Q: What does PBEsol ΔSCF on r²SCAN geometries give for Cl_{O}-F_{O} in α-Al2O3 [R-3c] (charge -2, atom: F with 3 Al at 1.78 to 2.25 Å and 2 O at 2.09 to 2.17 Å, part of the defect) (remark: such values missed their lab check, which had only other elements)?
A: The F 1s core-level binding energy shift relative to substitutional F on the O site in charge state +1 is -3.89 eV.